With r²SCAN+rVV10, we obtain for a surface W atom (bonded to H, O and 10 W, and to Si of the adsorbate; 1.1 Å below the adsorbate-free surface's top heavy atom) beside the adsorbed product of the step SiH3(NiPr2) → SiH3* + NiPr2* on W(110)-(2×1)-O (θ = 1/2, 3-fold hollow sites) (coverage 0.88 × 10¹⁴ cm⁻²) (remark: the product may have lower forms) a W–H bond length of 1.89 Å, a W–O bond length of 2.18 Å, a min. W-W bond distance of 2.66 Å, a longest W–W bond length of 3.24 Å and a tungsten–silicon bond distance to the adsorbate of 2.61 Å.